Crystal  Space group  Method  Remark  Energy relative to the composition-weighted average of MgCuHfO₄ and MgCuSiO₄ in their Imma forms [meV atom⁻¹]
Mg₂Cu₂HfSiO₈  No. 12  MACE-MPA-0 (machine-learned potential)  doubtful: the cell and its end members may not have kept one structure  32.94